[SevenNet-0 (machine-learned potential)] GePt2Zn2 in P-3m1, trigonal: formation enthalpy = -0.5 eV per atom
[r²SCAN] ordered Ba0.25Ca0.75Ge2 in R32, rhombohedral, -1.5% uniaxial strain along [0001]: average Poisson strain = 0.350 %